With r2SCAN-L, we obtain for Cu2ZnSnSeTe3 (space group Cm, monoclinic) (remark: doubtful: it includes the strain energy of another functional's geometry) a heat of formation of -0.29 eV/atom. Calculations on LaZn4In (space group Cmmm) (on the lattice of LaCu4In) with r²SCAN yield a density of states N(E) averaged over approximately EF ± 0.2 eV of 0.244 states/eV per atom, an isotropically averaged Drude plasma energy of 4.257 eV and a mean ρ0 × λ over crystal directions of 20.97 10⁻¹⁶ Ω m². With r²SCAN, we obtain for LaRh2Si2N (space group I4/mmm) (remark: without LO-TO splitting) a highest Γ-point phonon frequency of 968 cm⁻¹. With WC, we obtain for L12 TiAl3 (space group Pm-3m) (+1% biaxial strain in the (001) plane) a lowest zone-centre optic mode frequency (negative when imaginary) of 248.7 cm⁻¹. With GGA-PBEsol, we obtain for BaSrPCl (space group R3m) a polycrystalline shear modulus in the Voigt-Reuss-Hill approximation of 18.37 GPa, a Young's modulus E in the Hill approximation of 46.30 GPa, an elastic stiffness coefficient c11 of 62.88 GPa, an elastic stiffness coefficient c12 of 20.81 GPa and an elastic stiffness coefficient c13 of 21.28 GPa. Calculations on Hg2MnZnS2Se2 (space group Cm, monoclinic) with r²SCAN (remark: not the ground state) yield a net magnetization of 0.62 μB per atom. Calculations on InGa3P2As2 (space group P3m1, trigonal) (at 4 gigapascals) with HSE yield an atomic volume of 21.9 Å3/atom. Calculations on BiSeO (space group I4/mmm, tetragonal) with GGA-PBEsol yield an atomic volume of 20.3 Å3/atom.